DFT (r2SCAN) run on Dy3NS3 (space group #62) finished: strongest infrared line = 190 cm-1, strongest infrared line's intensity = 921 km/mol, total infrared intensity = 5537 km/mol, highest polar longitudinal frequency = 630 cm-1